## Co3V (Pm-3m), Fe-for-Co substitution (Fe_Co), 1-in-24 replacement
PET-OMat-S (machine-learned potential) results
ΔE_sub: 0.12 eV

## wurtz-stannite Ag2CdS4Si, Sb-for-Cd substitution (Sb_Cd), 1-in-4 replacement
r²SCAN results
ΔE_sub: 2.43 eV

## Ba2O6PdY (Fm-3m), Zr-for-Y substitution (Zr_Y), 1-in-4 replacement
r²SCAN results
ΔE_sub: -2.23 eV

## Ni6CuAl5 (C2/m), Rh substituting for Ni (next to 7 Al, 1 Cu and 6 Ni), 1 in 12
r²SCAN+rVV10 results
ΔE_sub: -0.66 eV

## AlGa3In4Sb8 (Pm), Hg-for-Ga substitution (Hg_Ga) (site 1 of 3), 1-in-6 replacement
BEEF-vdW results
remark: doubtful: it includes the strain energy of another functional's geometry
ΔE_sub: 0.98 eV

## Fe7Ni2Pt3 (P2/m), W-for-Fe substitution (W_Fe) (site 4 of 5), 1-in-14 replacement
HSE06 results
remark: doubtful: the cells may be in different spin or electronic states, so their differences needn't come from the stated change
ΔE_sub: 1.63 eV

## In6LaY (P4/mmm), Tl-for-In substitution (Tl_In) (next to 8 In, 2 La and 2 Y), 1-in-24 replacement
PET-MAD-S 1.6 (machine-learned potential) results
ΔE_sub: 0.27 eV

## Al2As4Ga5Sb3 (Cm), S-for-As substitution (S_As) (site 4 of 4), 1-in-12 replacement
HSE06 results
remark: doubtful
ΔE_sub: 0.54 eV

## ordered Sn0.1Ge0.9 (I-4m2), Si-for-Sn substitution (Si_Sn), 1-in-5 replacement
LDA results
ΔE_sub: -0.22 eV

## tantala (Cmmm), Se-for-O substitution (Se_O) (site 3 of 3), 1-in-30 replacement
HSE06 results
ΔE_sub: 4.82 eV

## beta-Sr2SiO4 (P21/c), Nb substituting for Si, 1 in 4
HSE06 results
ΔE_sub: 3.01 eV

## Ga2HfZr2 (P4/mbm), Zn-for-Ga substitution (Zn_Ga), 1-in-12 replacement
r²SCAN results
ΔE_sub: 1.11 eV

## PdTi (P4/mmm), In-for-Pd substitution (In_Pd), 1-in-16 replacement
PBEsol results
ΔE_sub: 0.89 eV

## CuPt7 (Fm-3m), Pd-for-Cu substitution (Pd_Cu), 1-in-4 replacement
HSE06 results
remark: doubtful
ΔE_sub: 0.87 eV

## luzonite (AsCu3S4), Ge-for-Cu substitution (Ge_Cu) (site 1 of 2), 1-in-12 replacement
HSE06 results
ΔE_sub: 1.68 eV

## As3InRh4Sr2 (C222), Au-for-Rh substitution (Au_Rh) (site 2 of 3), 1-in-12 replacement
MACE-MPA-0 (machine-learned potential) results
ΔE_sub: 0.93 eV

## ferroelectric LiTaO3 (R3c), Na substituting for Li, 1 in 8
r²SCAN results
ΔE_sub: 0.68 eV

## Bi2Ge3O9 (P63/m), Ti substituting for Ge, 1 in 6
OFR2 results
remark: doubtful: it includes the strain energy of another functional's geometry
ΔE_sub: -4.12 eV

## BaPd2InAl (Cmme), Sr substituting for Ba, 1 in 6
r²SCAN results
ΔE_sub: -0.23 eV

## CuEuOSe (P4/nmm), Ce-for-Eu substitution (Ce_Eu), 1-in-8 replacement
SevenNet-0 (machine-learned potential) results
ΔE_sub: -2.41 eV

## AlIn2O6V (R3), Co-for-vanadium substitution (Co_V), 1-in-4 replacement
PBEsol results
ΔE_sub: 2.93 eV

## Bi2NaO6Ru (R3), Se-for-O substitution (Se_O) (3-fold site), 1-in-18 replacement
MACE-MPA-0 (machine-learned potential) results
ΔE_sub: 2.84 eV

## MnFeCo2Ni4 (P-4m2), Pd substituting for Ni (next to 4 Co, 2 Fe, 2 Mn and 4 Ni), 1 in 16
SevenNet-0 (machine-learned potential) results
ΔE_sub: 0.36 eV

## LiNbO3-type zinc metastannate (R3c), Pd-for-Sn substitution (Pd_Sn), 1-in-8 replacement
PBEsol results
ΔE_sub: 4.22 eV